DFT results

| Crystal | Symmetry | Case | Theory | O vacancy formation energy under O-poor conditions with the Fermi level at mid-gap [eV] |
|---|---|---|---|---|
| La<sub>3</sub>SnO<sub>6</sub> | R-3 | Vac<sub>O</sub> | the study of a defect (r2SCAN, against HSE06's band edges) | 0.72 |